non-defective Hf-O bond near the HfO2-on-Si(001) interface, 1.7 Å into the amorphous HfO2 from interface 1, the upper (001) face of Si against HfO2, total charge 0, reaction: among the atoms of Hf-O + HF, a step that breaks Si-O, O-Hf, O-H and Hf-F and forms Si-F, O-H and O-Hf by RPBE (remark: one path at one site in one model; an end point may not be fully relaxed; not checked against measurements) → EIS relative to neutral site + HF(g) -0.09 eV, energy of the reaction-path end point relative to the neutral site and HF at infinite separation 1.32 eV
V_O near the SiO2/Si0.75Ge0.25(001) interface, Si0.75Ge0.25 strained to Si, 5.7 Å into the amorphous SiO2 from interface 1, total charge 0, reaction: Si-Si + HF → Si-F + H-Si by HSE06 (remark: one path at one site in one model; an end point may not be fully relaxed; the reactants have a lower arrangement; not checked against measurements) → EIS relative to neutral site + HF(g) 0.17 eV
an O vacancy near the interface of amorphous La2O3 on amorphous SiO2, 5.9 Å into the amorphous SiO2 from interface 1, total charge 0, reaction: Si-Si + HF → Si-F + H-Si by HSE06 (remark: one path at one site in one model; an end point may not be fully relaxed; not checked against measurements) → EIS relative to neutral site + HF(g) -0.13 eV, ETS relative to neutral site + HF(g) 0.91 eV, energy of the reaction-path end point relative to the neutral site and HF at infinite separation -1.79 eV